Relaxed structures from a DFT study of a Ga dangling bond (backed by two As and one O) near the interface of Al2O3 on cation-terminated In0.5Ga0.5As(001)

They can include metastable forms and reference structures, such as a clean host or a free molecule. Learned potentials proposed many of the starting structures, and made any amorphous part.

A reaction's end (Al58As48Ga28H4In28O98), relaxed in r2SCAN:
264
Lattice="11.849 0 0 0 11.7451 0 0.4268 0.5867 31.418" pbc="T T T"
In 6.541 5.627 0.025
In 0.467 0.112 0.063
Ga 9.106 3.136 0.104
O 7.891 10.599 0.133
Ga 2.671 3.314 0.243
In 11.445 6.603 0.274
In 6.145 0.064 0.459
Ga 2.919 9.172 0.865
Ga 8.989 9.278 0.851
As 4.396 4.744 1.512
As 7.661 1.815 1.659
As 10.27 4.714 1.662
As 7.547 7.471 1.744
As 1.693 1.669 1.823
As 1.561 7.468 1.831
As 10.561 10.783 1.886
As 4.436 10.633 2.008
In 0.064 3.22 3.121
In 5.937 3.274 3.077
Ga 9.036 0.37 3.224
Ga 3.124 6.085 3.188
Ga 8.898 6.08 3.243
In 6.014 8.965 3.283
In 0.096 9.118 3.316
Ga 3.02 0.353 3.393
As 1.71 4.636 4.626
As 7.653 10.543 4.618
As 4.477 1.802 4.713
As 10.325 1.842 4.713
As 7.536 4.635 4.689
As 4.351 7.593 4.731
As 10.31 7.577 4.67
As 1.7 10.551 4.789
In 6.054 0.248 6.124
In 0.116 6.13 6.101
Ga 8.973 9.08 6.128
In 11.904 0.312 6.164
Ga 3.056 3.219 6.154
Ga 8.938 3.234 6.178
In 5.994 6.139 6.171
Ga 3.041 9.083 6.223
As 7.605 1.733 7.632
As 1.687 1.759 7.622
As 4.399 4.673 7.638
As 10.349 4.693 7.598
As 1.66 7.601 7.634
As 7.601 7.635 7.611
As 4.435 10.562 7.624
As 10.318 10.55 7.61
Ga 3.05 0.278 9.075
Ga 8.971 0.271 9.091
In 6.005 3.204 9.1
In 11.922 3.215 9.092
Ga 3.035 6.138 9.08
Ga 8.998 6.169 9.052
In 6 9.085 9.105
In 11.895 9.072 9.088
As 7.646 4.697 10.511
As 4.405 7.576 10.545
As 1.658 10.553 10.518
As 4.404 1.737 10.562
As 10.339 1.736 10.565
As 1.66 4.705 10.555
As 10.331 7.59 10.584
As 7.604 10.553 10.556
Ga 2.988 9.037 11.946
In 6.045 0.307 12.032
In 11.935 0.259 12.037
Ga 3.029 3.232 11.983
Ga 8.992 3.25 12.01
In 6.075 6.157 12.002
Ga 8.94 9.064 12.016
In 11.941 6.14 12.09
As 4.375 10.498 13.334
As 4.48 4.65 13.415
As 1.644 1.816 13.469
As 7.632 1.825 13.484
As 7.608 7.614 13.541
As 1.653 7.666 13.548
As 10.301 10.517 13.459
As 10.329 4.682 13.566
Ga 3.042 11.985 14.73
Ga 3.158 6.161 14.822
Ga 8.976 0.291 14.885
In 5.959 9.152 14.895
In 5.975 3.195 15.015
In 11.828 3.141 15.079
Ga 9.026 6.199 15.072
In 11.713 8.985 15.051
As 2.002 4.475 16.212
As 1.561 10.68 16.183
As 4.558 1.363 16.295
As 7.441 10.77 16.298
As 4.454 7.593 16.409
As 7.666 4.553 16.504
As 10.352 1.524 16.554
As 10.382 7.479 16.716
H 10.795 5.018 17.459
Ga 2.821 9.09 17.477
Ga 8.752 9.124 17.466
Ga 3.155 2.745 17.609
In 6.43 6.451 17.75
H 10.945 4.402 17.855
Ga 8.807 2.768 18.009
In 0.482 0.426 18.066
O 1.516 7.884 18.175
In 1.57 5.842 18.26
In 6.071 12.062 18.295
O 7.357 8.175 18.367
O 1.632 2.143 18.588
O 7.803 1.43 18.937
O 4.338 3.333 18.943
H 9.467 3.593 19.136
O 2.712 10.004 19.109
O 8.711 10.172 19.136
O 3.352 6.005 19.541
O 4.31 0.696 19.607
Al 1.154 8.654 19.709
Al 7.194 9.3 19.734
O 5.677 10.226 19.654
O 0.811 4.663 19.812
Al 4.627 4.821 19.793
O 6.05 5.878 19.774
O 11.384 9.331 19.822
O 11.661 11.767 19.98
Al 1.19 2.96 20.096
Al 10.158 10.679 20.12
Al 3.97 10.766 20.121
Al 4.401 2.236 20.591
O 12.038 7.165 20.636
Al 8.022 1.479 20.751
O 11.493 2.535 20.816
O 6.295 2.224 20.907
O 2.402 8.356 20.965
O 9.594 0.537 21.119
O 2.639 2.933 21.105
Al 3.167 6.834 21.074
O 7.225 8.233 21.189
Al 0.513 5.601 21.264
O 4.78 4.048 21.381
Al 6.255 6.724 21.356
Al 10.991 8.44 21.411
O 8.585 3.113 21.517
O 9.582 9.663 21.496
Al 11.439 0.869 21.635
O 3.22 10.659 21.816
Al 10.321 3.324 21.934
Al 6.762 3.691 21.926
O 7.36 11.925 21.917
O 2.191 5.671 22.022
O 4.624 6.925 22.009
O 4.334 1.231 22.192
O 10.975 4.973 22.18
O 1.269 0.949 22.392
O 6.979 5.447 22.351
Al 3.112 4.078 22.458
O 9.899 7.444 22.467
Al 8.481 8.605 22.517
O 0.384 9.158 22.513
Al 2.207 9.289 22.474
Al 6.012 1.089 22.623
Al 9.008 11.481 22.798
Al 2.899 12.139 22.825
O 10.886 11.495 23.067
O 11.035 2.368 23.251
O 6.544 2.703 23.373
Al 10.299 6.066 23.474
O 1.627 3.767 23.61
O 2.914 8.112 23.64
O 4.195 4.748 23.721
O 8.543 9.99 23.714
Al 1.059 2.083 23.796
Al 3.827 6.558 23.846
O 7.617 7.7 23.837
Al 11.859 10.291 23.846
O 8.854 1.175 23.94
Al 7.3 5.998 24.046
O 1.843 10.362 24.099
O 8.986 5.192 24.231
O 6.191 0.462 24.383
O 2.82 1.318 24.363
O 11.779 6.382 24.421
Al 7.357 1.776 24.612
Al 1.201 5.122 24.733
O 5.311 6.812 24.752
Al 10.333 1.672 24.883
Al 8.185 8.945 25.119
Al 2.433 8.992 25.108
O 12.111 1.443 25.227
O 6.839 4.787 25.247
O 11.049 9.568 25.233
Al 5.083 4.632 25.255
O 2.649 5.953 25.259
O 6.368 9.542 25.41
O 9.494 7.572 25.555
Al 8.572 4.141 25.705
Al 11.427 7.785 25.705
O 10.263 3.356 25.776
Al 3.716 1.461 25.889
Al 5.418 8.157 25.915
Al 6.094 11.225 25.859
O 4.668 3.013 25.977
O 7.855 2.523 26.076
O 1.269 8.318 26.215
O 3.751 8.755 26.231
O 9.766 0.495 26.266
O 1.056 4.307 26.309
O 4.588 11.798 26.544
O 8.61 9.698 26.713
Al 10.302 10.508 26.703
Al 0.759 1.047 26.84
O 4.56 5.35 26.907
Al 2.645 5.103 27.025
O 11.166 6.567 27.044
O 2.414 1.49 27.126
Al 11.438 3.663 27.09
Al 9.401 6.651 27.056
O 6.599 7.463 27.091
O 12.116 11.173 27.064
O 6.963 12.052 27.207
O 8.755 5.036 27.254
Al 8.481 1.27 27.366
Al 2.62 8.093 27.606
Al 4.883 3.655 27.747
O 11.567 2.067 27.867
O 1.939 6.449 27.985
Al 7.648 8.828 28.049
Al 5.625 6.323 28.135
O 3.127 3.806 28.21
O 10.838 9.447 28.212
Al 12.127 6.203 28.448
O 4.187 7.549 28.412
O 6.071 9.7 28.448
Al 5.432 12.098 28.362
O 4.933 2.085 28.481
O 8.838 2.656 28.541
O 6.297 4.604 28.476
O 8.886 7.456 28.472
Al 12.225 10.415 28.624
Al 8.044 4.212 28.722
O 11.764 4.493 28.685
O 1.973 9.519 28.693
Al 3.098 1.948 28.763
O 9.25 12.037 28.813
O 3.725 11.895 29.149
Al 10.563 1.416 29.225
Al 5.207 8.556 29.44
Al 10.01 8.47 29.466
O 8.451 9.492 29.532
O 11.45 7.18 29.679
O 11.758 11.773 29.719
O 6.204 7.107 29.75
Al 3.035 10.468 29.768
Al 8.091 11.152 29.793
O 6.534 12.019 29.834
O 1.733 2.13 29.917
Al 0.649 3.535 30.022
O 8.345 4.745 30.434
O 10.904 2.677 30.57
O 4.188 9.373 30.59
H 4.135 3.256 30.687
O 1.499 4.655 31.065
O 10.476 8.812 31.184
O 2.143 10.776 31.25

A reaction's end (Al58As48Ga28H4In28O98), relaxed in r2SCAN:
264
Lattice="11.849 0 0 0 11.7451 0 0.4268 0.5867 31.418" pbc="T T T"
In 6.549 5.624 0.013
In 0.486 0.105 0.055
Ga 9.118 3.128 0.093
O 7.902 10.59 0.125
Ga 2.686 3.304 0.236
In 11.452 6.601 0.268
In 6.158 0.058 0.45
Ga 9 9.271 0.847
Ga 2.936 9.165 0.855
As 4.41 4.735 1.511
As 7.676 1.806 1.654
As 10.284 4.705 1.656
As 7.561 7.462 1.742
As 1.708 1.661 1.822
As 1.574 7.462 1.824
As 10.577 10.773 1.882
As 4.452 10.625 2.003
In 0.079 3.215 3.117
In 5.953 3.265 3.074
Ga 9.051 0.361 3.221
Ga 3.135 6.078 3.185
Ga 8.914 6.069 3.24
In 6.03 8.959 3.281
In 0.113 9.109 3.314
Ga 3.037 0.344 3.392
As 1.722 4.63 4.63
As 7.669 10.536 4.622
As 4.494 1.794 4.715
As 10.341 1.834 4.71
As 7.553 4.624 4.69
As 4.366 7.587 4.728
As 10.328 7.566 4.672
As 1.718 10.542 4.79
In 6.069 0.24 6.13
In 0.129 6.121 6.115
Ga 8.991 9.069 6.129
In 11.921 0.306 6.161
Ga 3.072 3.213 6.155
Ga 8.955 3.223 6.181
In 6.009 6.132 6.168
Ga 3.061 9.076 6.226
As 7.625 1.722 7.641
As 1.704 1.751 7.625
As 4.416 4.668 7.64
As 10.357 4.679 7.613
As 1.684 7.593 7.642
As 7.616 7.624 7.614
As 10.339 10.541 7.61
As 4.454 10.552 7.635
Ga 3.068 0.274 9.081
Ga 8.992 0.254 9.096
In 6.024 3.201 9.102
In 11.942 3.205 9.102
Ga 3.059 6.132 9.093
Ga 8.999 6.155 9.065
In 6.024 9.073 9.115
In 11.923 9.072 9.09
As 7.638 4.697 10.543
As 1.679 10.553 10.536
As 4.423 1.737 10.564
As 10.36 1.715 10.572
As 1.679 4.7 10.562
As 4.434 7.569 10.568
As 10.354 7.582 10.572
As 7.633 10.535 10.572
In 6.064 0.301 12.026
Ga 3.048 3.228 11.991
Ga 9.005 3.231 12.001
Ga 3.02 9.042 11.96
Ga 8.977 9.035 12.023
In 11.954 0.251 12.067
In 6.063 6.14 12.07
In 11.954 6.143 12.087
As 4.411 10.502 13.351
As 1.673 1.819 13.476
As 7.646 1.816 13.483
As 10.373 4.638 13.544
As 4.431 4.652 13.485
As 1.684 7.65 13.546
As 10.332 10.477 13.486
As 7.669 7.584 13.574
Ga 3.091 12.017 14.736
Ga 9.006 0.285 14.869
Ga 3.072 6.125 14.925
In 6.001 9.135 14.892
In 5.989 3.195 15.01
In 11.946 3.212 15.101
Ga 9.038 6.067 15.063
In 11.823 8.994 15.064
As 1.63 10.704 16.198
As 4.512 1.469 16.324
As 7.476 10.769 16.292
As 4.516 7.559 16.379
As 10.389 1.559 16.476
As 7.672 4.538 16.529
As 1.786 4.712 16.476
As 10.4 7.44 16.68
Ga 2.921 9.06 17.402
Ga 8.776 9.121 17.486
Ga 3.087 2.913 17.615
In 6.445 6.444 17.789
In 0.451 0.481 18.013
Ga 8.902 2.791 17.982
O 1.546 8.011 18.143
In 6.098 0.394 18.271
In 0.526 6.192 18.301
O 7.391 8.177 18.376
O 1.636 2.131 18.572
O 7.868 1.486 18.915
O 4.355 3.339 18.929
H 9.7 3.642 19.002
O 2.835 10.032 19.08
O 8.773 10.173 19.112
O 3.375 6.025 19.504
O 4.355 0.709 19.59
Al 1.38 8.989 19.583
Al 7.245 9.308 19.748
O 5.751 10.26 19.662
O 0.748 4.631 19.759
Al 4.593 4.847 19.774
H 9.027 5.585 19.757
O 6.078 5.845 19.779
H 9.073 6.325 19.827
O 11.529 9.345 19.824
O 11.691 11.771 19.945
Al 1.18 2.962 20.06
Al 10.221 10.65 20.116
Al 4.066 10.795 20.136
O 11.848 6.978 20.472
Al 4.407 2.255 20.563
Al 8.048 1.48 20.736
O 11.5 2.507 20.814
O 6.31 2.212 20.886
O 2.309 8.333 20.942
Al 3.13 6.821 20.991
O 9.612 0.498 21.106
O 2.631 2.937 21.076
Al 0.499 5.521 21.245
O 7.233 8.218 21.183
Al 6.234 6.721 21.348
Al 11.049 8.353 21.333
O 4.786 4.032 21.361
O 9.629 9.55 21.403
O 8.605 3.106 21.486
Al 11.463 0.851 21.624
O 3.235 10.627 21.794
Al 10.333 3.291 21.937
Al 6.744 3.696 21.898
O 7.381 11.93 21.908
O 2.163 5.666 21.991
O 4.588 6.933 21.977
O 4.342 1.211 22.162
O 10.998 4.915 22.225
O 6.964 5.445 22.347
O 1.288 0.926 22.379
Al 3.109 4.08 22.426
O 9.94 7.401 22.463
Al 8.534 8.56 22.485
O 0.381 9.063 22.515
Al 2.199 9.256 22.465
Al 6.023 1.094 22.598
Al 9.017 11.496 22.796
Al 2.914 12.114 22.809
O 10.901 11.446 23.023
O 11.049 2.322 23.243
O 6.559 2.701 23.348
Al 10.317 6.035 23.482
O 1.645 3.746 23.598
O 2.922 8.101 23.628
O 4.2 4.748 23.688
O 8.587 9.968 23.661
Al 1.08 2.06 23.784
Al 3.846 6.558 23.795
O 7.645 7.689 23.82
Al 11.847 10.23 23.812
O 8.871 1.17 23.94
Al 7.304 5.991 24.036
O 1.832 10.334 24.066
O 8.987 5.177 24.23
O 6.204 0.461 24.365
O 2.837 1.287 24.35
O 11.794 6.36 24.431
Al 7.365 1.779 24.594
Al 1.223 5.105 24.72
O 5.325 6.808 24.72
Al 10.349 1.673 24.889
Al 8.212 8.938 25.087
Al 2.44 8.979 25.092
O 12.129 1.442 25.225
Al 5.078 4.638 25.233
O 6.837 4.78 25.239
O 2.671 5.938 25.244
O 11.057 9.552 25.228
O 6.389 9.54 25.381
O 9.509 7.559 25.545
Al 8.573 4.137 25.7
Al 11.44 7.765 25.698
O 10.273 3.352 25.773
Al 6.112 11.221 25.841
Al 3.73 1.453 25.875
Al 5.433 8.154 25.884
O 4.668 3.014 25.957
O 7.864 2.516 26.062
O 1.281 8.309 26.208
O 3.765 8.749 26.212
O 9.783 0.49 26.262
O 1.073 4.297 26.301
O 4.606 11.792 26.531
O 8.624 9.693 26.687
Al 10.319 10.499 26.691
Al 0.776 1.039 26.834
O 4.571 5.349 26.895
Al 2.658 5.098 27.012
Al 9.411 6.643 27.048
O 11.175 6.558 27.044
O 2.43 1.481 27.116
Al 11.455 3.657 27.081
O 6.604 7.464 27.074
O 12.13 11.166 27.056
O 8.759 5.032 27.248
O 6.98 12.042 27.195
Al 8.493 1.266 27.358
Al 2.634 8.087 27.592
Al 4.895 3.651 27.729
O 11.584 2.06 27.861
O 1.953 6.443 27.976
Al 7.658 8.828 28.025
Al 5.633 6.322 28.12
O 3.142 3.801 28.201
O 10.85 9.442 28.204
Al 5.448 12.089 28.347
Al 12.142 6.197 28.442
O 4.198 7.548 28.404
O 6.081 9.702 28.432
O 4.95 2.079 28.461
O 8.839 2.653 28.532
O 6.304 4.602 28.468
O 8.893 7.454 28.458
Al 0.391 10.405 28.614
Al 8.049 4.207 28.714
O 11.781 4.485 28.68
O 1.988 9.514 28.684
Al 3.116 1.943 28.751
O 9.265 12.036 28.809
O 3.743 11.89 29.139
Al 10.584 1.404 29.218
Al 5.221 8.555 29.426
Al 10.017 8.465 29.454
O 8.461 9.49 29.514
O 6.217 7.105 29.738
O 11.462 7.175 29.673
O 11.775 11.763 29.713
Al 3.051 10.463 29.758
Al 8.104 11.149 29.783
O 6.548 12.016 29.825
O 1.751 2.122 29.909
Al 0.666 3.526 30.014
O 8.354 4.739 30.428
O 10.918 2.668 30.563
O 4.206 9.37 30.581
H 4.154 3.245 30.684
O 1.514 4.643 31.061
O 10.48 8.804 31.175
O 2.161 10.77 31.243

A reaction's end (Al58As48Ga28H4In28O98), relaxed in r2SCAN:
264
Lattice="11.849 0 0 0 11.7451 0 0.4268 0.5867 31.418" pbc="T T T"
In 6.547 5.623 0.013
In 0.483 0.105 0.055
Ga 9.116 3.127 0.094
O 7.9 10.589 0.125
Ga 2.683 3.302 0.236
In 11.449 6.601 0.267
In 6.155 0.057 0.45
Ga 8.997 9.271 0.846
Ga 2.933 9.165 0.855
As 4.407 4.734 1.511
As 7.673 1.805 1.654
As 10.282 4.705 1.656
As 7.559 7.461 1.742
As 1.706 1.66 1.822
As 1.572 7.461 1.824
As 10.574 10.772 1.882
As 4.45 10.624 2.003
In 0.077 3.214 3.117
In 5.951 3.265 3.074
Ga 9.048 0.36 3.221
Ga 3.133 6.077 3.185
Ga 8.911 6.069 3.24
In 6.028 8.958 3.281
In 0.11 9.109 3.315
Ga 3.034 0.343 3.392
As 1.72 4.63 4.63
As 7.667 10.535 4.622
As 4.492 1.793 4.715
As 10.339 1.834 4.71
As 7.551 4.623 4.69
As 4.364 7.586 4.728
As 10.326 7.565 4.672
As 1.716 10.541 4.79
In 6.067 0.24 6.13
In 0.127 6.12 6.115
Ga 8.989 9.068 6.129
In 11.919 0.305 6.161
Ga 3.07 3.213 6.155
Ga 8.953 3.222 6.181
In 6.007 6.131 6.168
Ga 3.059 9.075 6.226
As 7.623 1.721 7.641
As 1.702 1.75 7.625
As 4.415 4.667 7.64
As 10.355 4.678 7.613
As 1.683 7.592 7.641
As 7.614 7.623 7.614
As 10.337 10.54 7.609
As 4.452 10.551 7.635
Ga 3.066 0.273 9.081
Ga 8.991 0.252 9.096
In 6.022 3.2 9.102
In 11.94 3.203 9.102
Ga 3.057 6.131 9.093
Ga 8.997 6.154 9.065
In 6.022 9.072 9.115
In 11.922 9.071 9.09
As 7.636 4.696 10.542
As 1.677 10.552 10.535
As 4.421 1.735 10.563
As 10.358 1.713 10.572
As 1.678 4.699 10.562
As 4.432 7.568 10.568
As 10.353 7.581 10.572
As 7.631 10.533 10.572
In 6.062 0.3 12.025
Ga 3.047 3.227 11.991
Ga 9.003 3.229 12.001
Ga 3.018 9.04 11.96
Ga 8.975 9.033 12.023
In 11.952 0.249 12.066
In 6.061 6.138 12.07
In 11.953 6.141 12.086
As 4.409 10.5 13.351
As 1.671 1.818 13.475
As 7.644 1.814 13.483
As 10.371 4.637 13.544
As 4.43 4.65 13.485
As 1.682 7.648 13.546
As 10.33 10.476 13.486
As 7.667 7.583 13.574
Ga 3.089 12.015 14.736
Ga 9.003 0.283 14.868
Ga 3.07 6.123 14.925
In 5.999 9.133 14.892
In 5.987 3.193 15.011
In 11.944 3.21 15.101
Ga 9.036 6.066 15.063
In 11.821 8.992 15.064
As 1.628 10.702 16.198
As 4.51 1.467 16.324
As 7.473 10.767 16.292
As 4.514 7.557 16.379
As 10.387 1.556 16.475
As 7.67 4.536 16.53
As 1.784 4.71 16.476
As 10.398 7.438 16.68
Ga 2.918 9.058 17.402
Ga 8.773 9.119 17.487
Ga 3.084 2.911 17.615
In 6.443 6.442 17.789
In 0.449 0.479 18.013
Ga 8.9 2.788 17.981
O 1.543 8.01 18.143
In 6.095 0.392 18.271
In 0.525 6.19 18.3
O 7.388 8.175 18.376
O 1.633 2.129 18.572
O 7.865 1.484 18.915
O 4.352 3.338 18.929
H 9.699 3.637 19.001
O 2.832 10.031 19.08
O 8.77 10.171 19.112
O 3.371 6.023 19.504
O 4.352 0.708 19.591
Al 1.377 8.988 19.583
H 9.016 5.579 19.75
Al 7.242 9.306 19.748
O 5.748 10.258 19.662
O 0.745 4.629 19.759
Al 4.59 4.846 19.773
O 6.075 5.843 19.779
H 9.082 6.313 19.85
O 11.526 9.344 19.825
O 11.688 11.77 19.945
Al 1.177 2.96 20.06
Al 10.218 10.649 20.116
Al 4.063 10.794 20.136
O 11.845 6.976 20.472
Al 4.404 2.253 20.563
Al 8.045 1.478 20.736
O 11.497 2.506 20.814
O 6.307 2.21 20.886
O 2.305 8.332 20.942
Al 3.127 6.819 20.992
O 9.609 0.496 21.106
O 2.628 2.935 21.076
Al 0.496 5.52 21.246
O 7.23 8.217 21.184
Al 6.231 6.719 21.348
Al 11.046 8.352 21.333
O 4.782 4.03 21.361
O 9.626 9.549 21.404
O 8.601 3.104 21.486
Al 11.46 0.849 21.624
O 3.232 10.625 21.794
Al 10.33 3.29 21.936
Al 6.741 3.695 21.897
O 7.378 11.929 21.908
O 2.16 5.664 21.991
O 4.584 6.932 21.977
O 4.339 1.21 22.162
O 10.995 4.914 22.226
O 6.961 5.443 22.347
O 1.285 0.924 22.379
Al 3.105 4.079 22.427
O 9.936 7.399 22.463
Al 8.531 8.558 22.485
O 0.378 9.061 22.515
Al 2.196 9.255 22.465
Al 6.019 1.092 22.598
Al 9.014 11.494 22.797
Al 2.911 12.112 22.809
O 10.897 11.445 23.023
O 11.046 2.32 23.243
O 6.556 2.7 23.348
Al 10.314 6.033 23.482
O 1.641 3.744 23.598
O 2.918 8.1 23.628
O 4.197 4.747 23.688
O 8.583 9.967 23.661
Al 1.077 2.058 23.784
Al 3.843 6.557 23.794
O 7.641 7.687 23.82
Al 11.843 10.229 23.813
O 8.867 1.169 23.94
Al 7.302 5.989 24.036
O 1.828 10.333 24.066
O 8.984 5.175 24.229
O 6.2 0.46 24.365
O 2.833 1.286 24.35
O 11.79 6.358 24.431
Al 7.361 1.778 24.594
Al 1.219 5.104 24.72
O 5.321 6.806 24.721
Al 10.346 1.671 24.889
Al 8.208 8.936 25.087
Al 2.436 8.978 25.093
O 12.125 1.441 25.225
Al 5.074 4.639 25.233
O 6.834 4.78 25.24
O 2.667 5.936 25.244
O 11.053 9.55 25.228
O 6.385 9.539 25.381
O 9.506 7.558 25.545
Al 8.57 4.136 25.7
Al 11.437 7.764 25.698
O 10.27 3.35 25.774
Al 6.108 11.22 25.84
Al 3.727 1.452 25.875
Al 5.429 8.152 25.885
O 4.664 3.014 25.957
O 7.86 2.515 26.063
O 1.278 8.307 26.208
O 3.762 8.748 26.213
O 1.069 4.295 26.301
O 9.78 12.234 26.262
O 4.602 11.791 26.53
O 8.62 9.692 26.687
Al 10.315 10.497 26.691
Al 0.772 1.038 26.834
O 4.567 5.349 26.896
Al 2.654 5.096 27.013
Al 9.407 6.641 27.048
O 11.172 6.557 27.044
O 2.427 1.48 27.116
Al 11.451 3.656 27.082
O 6.6 7.463 27.074
O 12.127 11.164 27.056
O 8.756 5.03 27.248
O 6.977 12.041 27.195
Al 8.49 1.264 27.357
Al 2.631 8.085 27.593
Al 4.892 3.65 27.729
O 11.58 2.059 27.862
O 1.949 6.441 27.977
Al 7.655 8.827 28.025
Al 5.63 6.321 28.121
O 3.139 3.799 28.201
O 10.846 9.44 28.204
Al 5.445 12.088 28.346
Al 12.138 6.195 28.443
O 4.194 7.547 28.404
O 6.078 9.701 28.432
O 4.946 2.077 28.46
O 8.837 2.651 28.532
O 6.301 4.601 28.468
O 8.889 7.453 28.458
Al 12.236 10.404 28.615
Al 8.046 4.206 28.714
O 11.778 4.484 28.68
O 1.984 9.513 28.684
Al 3.113 1.942 28.751
O 9.262 12.034 28.808
O 3.739 11.889 29.139
Al 10.58 1.404 29.218
Al 5.218 8.554 29.426
Al 10.014 8.463 29.454
O 8.457 9.489 29.514
O 6.213 7.104 29.739
O 11.458 7.173 29.673
O 11.771 11.762 29.714
Al 3.048 10.462 29.758
Al 8.101 11.148 29.783
O 6.544 12.015 29.825
O 1.748 2.121 29.909
Al 0.663 3.525 30.014
O 8.351 4.738 30.428
O 10.915 2.667 30.563
O 4.202 9.369 30.582
H 4.151 3.244 30.684
O 1.512 4.641 31.061
O 10.477 8.804 31.174
O 2.158 10.769 31.243
